When InGa2NAs2 (Imm2) is calculated with DFT-r2SCAN, the calculated band gap E$_{g}$ is 0.0 eV.